Rb + Ir system (two neutral atoms in free space), lowest electronic state found, head-on collision, vs. center-of-mass energy | scalar-relativistic CCSD(T) (remark: not checked against measurements; lacks spin-orbit coupling, which matters here) | minimum approach distance at an energy of 1 eV 1.998 angstrom | minimum approach distance at an energy of 3 eV 1.850 angstrom | minimum approach distance at an energy of 10 eV 1.647 angstrom | minimum approach distance at an energy of 30 eV 1.433 angstrom | minimum approach distance at an energy of 100 eV 1.177 angstrom